BEEF-vdW run on ScPtAgZn, (110)-oriented film, about 9 Å thick, with Cd for the outermost Ag (remark: doubtful) finished: density of states within about 0.2 eV of the Fermi level = 0.648 states/eV per atom
DFT (PBEsol) run on Y6Rh5Pd [Cmmm, orthorhombic], neutral V(Y) (next to 2 Pd and 6 Rh), 36-atom cell, from the pure elements finished: formation energy = 3.18 eV
DFT (r2SCAN) run on CaY4Rh5 [P4/mmm, tetragonal], (101) face, 10.0 Å film finished: surface energy = 1.78 J/m2
hybrid DFT (HSE06) run on YIrGe [Pnma, orthorhombic], (010) face, 6.4 Å film finished: work function = 3.92 eV
DFT (r2SCAN) run on Y2ZnAl [P4/mmm, tetragonal] finished: volume = 23.0 Å³/atom
DFT (r2SCAN) run on TaNb3As2P2 [Cm, monoclinic], (010) face, 8.4 Å film finished: work function = 4.61 eV
rVV10 run on TiPtS3Se [Cm], neutral Ti-on-Pt antisite, 36-atom cell, from the pure elements finished: formation energy = -2.74 eV
PET-OMat-S (machine-learned potential) run on Ba3Ag7In2 [R-3m, rhombohedral] finished: formation energy = -0.21 eV/atom
PET-OMAD-S (machine-learned potential) run on Mg2InBi [Pmmn, orthorhombic], (100) face, 13.3 Å film (remark: doubtful: the cells may differ in a second way, such as a distortion that only some of them made, so their differences needn't come from the stated change) finished: surface energy = 0.36 J/m2
DFT (r2SCAN) run on Ti5V8 [R-3m], neutral O interstitial, 52-atom cell finished: largest shift of a host atom = 0.502 Å
DFT (r2SCAN) run on PbSnSeTe [P2/m, monoclinic] finished: lattice constant a = 7.681 Å, lattice constant b = 4.436 Å, lattice constant c = 7.695 Å
OFR2 run on Cd3SnS4 [P4/mmm, tetragonal], neutral V(S) (next to 5 Cd and 1 Sn), 32-atom cell finished: density of states within about 0.4 eV of the Fermi level = 0.144 states/eV per atom
DFT (r2SCAN) run on Sc3As2Se [Immm, orthorhombic], (100) face, 7.6 Å film finished: density of states within about 0.2 eV of the Fermi level = 0.496 states/eV per atom
r2SCAN+rVV10 run on Mo3Re2S7Te3 [Cm, monoclinic], neutral V(S) (site 4 of 7), 30-atom cell, from the pure elements finished: formation energy = 2.42 eV
r2SCAN+SOC run on ZrIrP [P-62m], (10-10) surface, 5.5 Å film finished: density of states within about 0.2 eV of the Fermi level = 0.676 states/eV per atom
hybrid DFT (HSE06) run on CaPt2In [P6_3/mmc, hexagonal], (10-10) face, 7.9 Å film (remark: doubtful) finished: density of states within about 0.2 eV of the Fermi level = 0.343 states/eV per atom
r2SCAN+SOC run on BaMg6Zn4 [P-6m2, hexagonal], neutral V(Mg) (11-fold site), 33-atom cell finished: density of states within about 0.4 eV of the Fermi level = 0.422 states/eV per atom
SOGGA run on Sc2Ir3Sn2 [R3m], neutral Sc-on-Sn antisite (7-fold site), 28-atom cell finished: density of states within about 0.4 eV of the Fermi level = 0.452 states/eV per atom
EAM (force field) run on Fe3CoNi [P4mm, tetragonal] finished: volume = 11.5 Å³/atom
vdW-DF3-opt2 run on Ba2SrMg2As4 [C2/m, monoclinic] (remark: doubtful: it includes the strain energy of another functional's geometry) finished: energy of mixing from Ba3Mg2As4 and Sr3Mg2As4 in the C2/m structure = -11.69 meV/atom
DFT (PBEsol) run on Ti2Co7 [Fmmm, orthorhombic], (001) face, 5.8 Å film (remark: doubtful) finished: work function = 4.91 eV
DFT (PBEsol) run on NiFe [I41/amd], (001) surface, 12.4 Å film finished: magnetic moment = 1.70 μB/atom
DFT (r2SCAN) run on stannite Cu2ZnGeSe4 [I-42m], In substituting for Cu, 1 in 10 finished: lattice constant a = 5.656 Å, lattice constant c = 11.28 Å, mean distance from the doped site to its 4 nearest neighbours = 2.602 Å, change in volume per atom = 3.605 %
hybrid DFT (HSE06) run on Zn6SSe5 [Pmm2, orthorhombic], Fe(Zn) (site 3 of 4), 1 in 24 finished: computed widest gap near the Fermi level = 2.337 eV, computed gap between filled and empty levels = 2.337 eV, net spin moment of the cell = 4 μB, largest spin moment on one atom = 3.586 μB